DFT results

initially bare Si(111), with adatoms and rest atoms (2×2), after adsorbing 11.7 F per nm², removal of one surface atom as SiF4(g), 1.53 nm² cell by RPBE//r2SCAN+rVV10 (remark: not checked against measurements; a rebuilt layer, which a real surface needn't reach; an upper bound) → lowest removal energy found among the sites, with any ligands supplied by the surface 1.34 eV
GaN(10-10), with one OH on each top Ga and one H on each top N, after adsorbing 4.1 HCl per nm², removal of one surface atom as GaCl3(g), 0.99 nm² cell by HSE06//r2SCAN+rVV10 (remark: not checked against measurements; a rebuilt layer, which a real surface needn't reach; an upper bound) → lowest removal energy found among the sites, with any ligands supplied by the surface 1.63 eV
initially adsorbate-free p(2×2) buckled-dimer Si0.5Ge0.5(100), bearing 0.8 adsorbed O atoms per nm², removal of one surface atom as Si(g), 1.23 nm² cell by RPBE//r2SCAN+rVV10 (remark: not checked against measurements; a rebuilt layer, which a real surface needn't reach; an upper bound; one random arrangement of the alloy) → lowest removal energy found among the sites, with any ligands supplied by the surface 4.58 eV
S/Rh(100) with 10.5 S atoms nm⁻² adsorbed on the originally clean surface, removal of one surface atom as Rh(g), 1.15 nm² cell by RPBE//r2SCAN+rVV10 (remark: not checked against measurements; a rebuilt layer, which a real surface needn't reach; an upper bound; r2SCAN+rVV10's magnetism here may be an artefact) → lowest removal energy found among the sites, with any ligands supplied by the surface 5.47 eV
initially bare Pd(111), after adsorbing 15.3 Cl per nm², removal of one surface atom as Pd(g), 0.79 nm² cell by rev-vdW-DF2//r2SCAN+rVV10 (remark: not checked against measurements; a rebuilt layer, which a real surface needn't reach; an upper bound; its electronic state is in doubt; r2SCAN+rVV10's magnetism here may be an artefact) → lowest removal energy found among the sites, with any ligands supplied by the surface 3.97 eV
surface of amorphous Al2O3, initially clean, with HBr adsorbed at an areal density of 2.7 nm⁻², removal of one surface atom as AlBr3(g), 1.11 nm² cell by r2SCAN+rVV10 (remark: not checked against measurements; a rebuilt layer, which a real surface needn't reach; an upper bound; one patch of a glass that a learned potential made) → lowest removal energy found among the sites, with any ligands supplied by the surface 7.20 eV
F-covered ZrN(100) at a coverage of 2.4 F atoms/nm², starting from the clean surface, removal of one surface atom as ZrF(g), 0.84 nm² cell by r2SCAN+rVV10 (remark: not checked against measurements; an upper bound) → lowest removal energy found among the sites, with any ligands supplied by the surface 8.36 eV
4H-SiC(0001):H (1 ML H on the top Si layer) after substitution of 12.2 H nm⁻² by I, removal of one surface atom as CI4(g), 0.98 nm² cell by RPBE//r2SCAN+rVV10 (remark: not checked against measurements; a rebuilt layer, which a real surface needn't reach; an upper bound; on the hexagonally stacked one of this polytype's two terraces) → lowest removal energy found among the sites, with any ligands supplied by the surface 1.05 eV
I/Al(100) with 6.3 I atoms nm⁻² adsorbed on the originally clean surface, removal of one surface atom as AlI(g), 1.27 nm² cell by r2SCAN+rVV10 (remark: not checked against measurements; a rebuilt layer, which a real surface needn't reach; an upper bound) → lowest removal energy found among the sites, with any ligands supplied by the surface 2.61 eV
Ge(111), H-capped at every top Ge atom, with Br in place of 7.2 H per nm², removal of one surface atom as GeBr4(g), 1.25 nm² cell by RPBE//r2SCAN+rVV10 (remark: not checked against measurements; an upper bound) → lowest removal energy found among the sites, with any ligands supplied by the surface 2.24 eV
initially bare Ag(111), after adsorbing 27.8 H per nm², removal of one surface atom as Ag(g), 0.86 nm² cell by RPBE//r2SCAN+rVV10 (remark: not checked against measurements; a rebuilt layer, which a real surface needn't reach; an upper bound) → lowest removal energy found among the sites, with any ligands supplied by the surface 2.33 eV
fluorinated anatase TiO2(001) (4.7 nm⁻² terminal F) after O→F exchange of 3.1 O nm⁻², 2 F per O, removal of one surface atom as TiF4(g), 1.28 nm² cell by rev-vdW-DF2//r2SCAN+rVV10 (remark: not checked against measurements; a rebuilt layer, which a real surface needn't reach; an upper bound) → lowest removal energy found among the sites, with any ligands supplied by the surface 3.00 eV